DFT results

At the r2SCAN level, monoclinic Ta₃WMo (110) (C2/m, no. 12) (8.6 Å thick) shows a vacuum work function of 4.28 eV.